[PBE] Pd [Fm-3m], at 20 GPa: density of states within about 0.2 eV of the Fermi energy = 2.021 states/eV per atom, average vF = 3.090 10⁵ m/s, polarization-averaged intraband plasma energy = 7.745 eV, orientation-averaged ρλ product = 4.005 10⁻¹⁶ Ω m² [measured: Pd (Fm-3m) at ambient pressure: plasma energy 6.5 eV (crystalline, Drude range up to 0.16 eV, damping 0.16 eV, optical)]
[LDA] CuGe2SnO5 [P3m1] (remark: doubtful: it relaxed to a cell whose proportions differ from the given one's by over 8%): density of states within about 0.2 eV of the Fermi energy = 0.298 states/eV per atom
[PBEsol] VWO5 [Pmc21, #26]: formation enthalpy = -2.18 eV/atom
[r2SCAN] KYSn2O6 [P4/mmm, #123] (remark: doubtful: it includes the strain energy of another functional's geometry): formation enthalpy = -2.31 eV/atom
[PET-OMat-S (machine-learned potential)] In3NP2 [P3m1, #156]: c44 = 28.58 GPa, Poisson's ratio (Voigt–Reuss–Hill average) = 0.299, Vickers hardness (empirical model) = 4.823 GPa, longitudinal sound speed in the polycrystalline material = 4.671 km s⁻¹, S-wave velocity of the polycrystalline material = 2.503 km s⁻¹, Debye temperature (elastic) = 293.4 K
[r2SCAN] copper tungsten sulfide, ultrathin sheet, in-plane strain: +1%, biaxial: calculated minimum vertical band gap = 2.161 eV
[PW91] Ti8CN3 [C222], at 4 GPa: density of states within about 0.4 eV of the Fermi energy = 0.509 states/eV per atom
[SevenNet-l3i5 (machine-learned potential)] TiCoNiSi6 [Imm2] (remark: without LO-TO splitting): maximum zone-center phonon frequency (no LO-TO splitting) = 448 1/cm